Simulation summary

PF5 (P63/mmc, hexagonal); r2SCAN+D4; E_latt 39.7 kJ/mol
CuCd2InSe4 (Cm); r2SCAN+rVV10; ρ_calc 5.69 g cm⁻³; formation energy with respect to competing phases 28 meV/atom; atomization energy per atom 3.13 eV/atom; electronic DOS g(E_F) 0.01 per eV per atom